Simulation summary

According to r2SCAN+rVV10, Ti$_{2}$SnO$_{5}$ (C2/m, #12) has a volume of 12.6 Å³/atom. According to r²SCAN, a (10$\bar{1}$1) slab of HoPtAu (P$\bar{6}$2m, #189) has a surface energy of 1.25 J/m2.